Simulation summary

## triclinic C12H12Cu3N8 [#2]
r2SCAN+rVV10 results
enthalpy of formation: 0.0 eV per atom